Calculated properties

orthorhombic SiC in Imm2, #44 (at 15 GPa) was studied in PBEsol (remark: doubtful: the gap is so narrow that the bands may be crossed or inverted), where its theoretical band gap equals 0.13 eV. Experimentally, SiC (hexagonal, P63mc) at ambient pressure has a band gap of 3.0 eV (293 K).